- Fe3Pt2Ni3 [P-4m2]: GGA-PBE energy of formation -0.15 eV/atom
- HfZrS4 [C2/m], nanosheet, 2 layers: PBE+D3(BJ) electron affinity 5.31 eV
- Hf3Ge2(100) surface [P4/mbm], 14.2 Å film: r2SCAN meta-GGA work function 3.90 eV
- delta-TiH2(110) surface, 10.8 Å film: GGA-PBEsol work function 3.25 eV